We ran PET-OMat-S (machine-learned potential) on Mo$_3$ZrNb$_2$N$_6$ [P3m1] and found that its bulk elastic modulus is 264 GPa.